| compound | symmetry | system | theory | result |
|---|---|---|---|---|
| BaInGeF | P4/nmm | - | r2SCAN+rVV10 | root mean square atomic displacement (Ba, ∥ c, 298 K) 0.127 Å; square root of the mean-square displacement (MSD) of Ba along an axis normal to c at 298 K 0.110 Å; root mean square atomic displacement (In, ∥ c, 298 K) 0.142 Å; square root of the mean-square displacement (MSD) of In along an axis normal to c at 298 K 0.098 Å; root mean square atomic displacement (Ge, ∥ c, 298 K) 0.123 Å; square root of the mean-square displacement (MSD) of Ge along an axis normal to c at 298 K 0.122 Å |
| CaSnTeO6 | P312 | at T = 300 K | r2SCAN meta-GGA | force from third-order IFCs as % of that from second-order IFCs at classical thermal displacements 13; four-phonon percentage of the total scattering rate of heat-carrying phonons 4; coherence contribution to lattice thermal conductivity in percent 1 |